Computed values

## CsBrF6 (cesium hexafluorobromate(V)) (R-3), (10-10)-oriented surface
r²SCAN results
surface energy: 0.1 J/m²